As₂In₆P₃Sb [#1] by DFT-PBEsol -> lattice parameter along the a axis 4.280 Å, b lattice parameter 7.421 Å, unit-cell edge length c 11.32 Å